AlBP₂ [Cm] was studied in DFT (LDA), where its excess enthalpy over a mechanical mixture of P63mc BP and P63mc AlP equals 164.2 meV per atom.